Simulation summary

We ran DFT (LDA) on Mo2STe3 (space group P-3m1) (remark: doubtful: it includes the strain energy of another functional's geometry) and found that its formation energy is -0.4 eV per atom. We ran DFT-PBE on In3BSb4 (space group Pm) and found that its formation energy is 0.2 eV per atom. When NbPC (space group R-3m) is calculated with DFT (r2SCAN) (remark: doubtful: it includes the strain energy of another functional's geometry), the formation energy is 0.5 eV per atom. When LuSc2N3 (space group P-3m1) is calculated with PET-OMat-S (machine-learned potential), the formation energy is -1.9 eV per atom. We ran AM05 on Sr2FeNiO6 (space group P4/mmm) (remark: doubtful: it includes the strain energy of another functional's geometry) and found that its formation energy is -1.7 eV per atom. We ran PET-OMat-S (machine-learned potential) on WRuN2 (space group Pmm2) and found that its formation energy is 0.2 eV per atom. When Cs2PdBr3Cl (space group Amm2) is calculated with DFT-PBEsol, the formation energy is -1.4 eV per atom. We ran PBE+rVV10L on Sn2Ge3Te5 (space group C2/m) (remark: doubtful: it includes the strain energy of another functional's geometry) and found that its formation energy is -0.2 eV per atom. We ran DFT (r2SCAN) on Cu2ZnZrSe4 (space group I-42m) and found that its formation energy is -0.8 eV per atom. When Al2CS (space group R3m) is calculated with PBE+D4 (remark: doubtful: it includes the strain energy of another functional's geometry), the formation energy is -0.5 eV per atom. When Sc2GeSb2Se7 (space group P-3m1) is calculated with vdW-DF-C09, the formation energy is -0.9 eV per atom. We ran BLYP on AuInSeTe (space group R3m) and found that its formation energy is -0.3 eV per atom.